First-principles data

Sr-Hf-Pd compound SrHfPd₂ [P4/mmm], (110) face, film 7.2 angstroms in thickness by GGA-PBEsol => electronic density of states near the Fermi level (within about 0.2 eV) 0.575 states/eV per atom